Computed values

We ran hybrid DFT (HSE06) on Be2CdZnSe4 [Amm2] and found that its calculated band gap is 2.84 eV.
When CaCrMnP2 [No. 119] ((100) plane strained biaxially by -1.5%) is calculated with DFT (r2SCAN), the DOS near EF (about ±0.2 eV) is 0.516 states/eV per atom, the spin polarization ratio near the Fermi energy is -28.70 % and the largest local magnetic moment (spin contribution) is 2.592 μB.
When Ba4Zn2BiAsSb2 [No. 6] is calculated with hybrid DFT (HSE06), the electron band mass is 0.45 m_e.
We ran DFT (PBEsol) on CsBaP [No. 129] (remark: doubtful) and found that its mean high-frequency relative permittivity is 6.601 and its long-wavelength index of refraction (isotropic average) is 2.569.
We ran DFT (PBEsol) on CaCuGeSi2 [No. 107] (at the lattice parameters of CaPtGeSi2) and found that its ρ0λ along c is 54.47 10⁻¹⁶ Ω m².
When SnO2 [No. 12] is calculated with DFT (r2SCAN), the ρ is 6.534 g/cm^3, the ⟨dNN⟩ is 2.056 Å, the unit-cell parameter a is 14.88 Å, the b lattice parameter is 3.197 Å, the cell length c is 4.839 Å and the conventional unit-cell parameter β is 93.22 deg. As measured, SnO2 (rutile, P42/mnm) has a density of 6.85 g/cm³.
When Sn2Si2CGe3 [No. 25] is calculated with vdW-DF3-opt2, the E_form is 0.34 eV per atom.
When CaIn2O4 [No. 227] ((001) biaxial strain, ε∥ = -3.6%, ε⊥ = 0) is calculated with SevenNet-0 (machine-learned potential), the strain energy per atom is 32.26 meV/atom and the average of the two in-plane principal stresses (tension taken as positive) is -10.34 GPa.
When Ni2GaAl [No. 194] is calculated with rSCAN, the E_form is -0.48 eV per atom.
When MgNiTh2N4 [No. 25] (shear strain of +3% between the [001] and [100] directions) is calculated with HSE12s (remark: doubtful), the calculated band gap is 1.74 eV.
We ran SCAN+rVV10 on Ra2LaMoO6 [No. 225] ((001) plane strained biaxially by -0.5%) and found that its calculated band gap is 0.00 eV.
We ran r²SCAN+D4 on BaAlGaSe4 [Ama2] and found that its electron band mass is 0.46 m_e.